clean W(110), surface W atom (bonded to H and 10 W; level with the adsorbate-free surface's top heavy atom; one of 2 alike) beside intact adsorbed Sn(NMe2)4, coverage 0.88 per nm² by r2SCAN+rVV10 (remark: at best metastable, as a reacted form is lower) => r(W-H) 2.15 Å, W-W bond length (min) 2.68 Å, longest W–W bond length 3.22 Å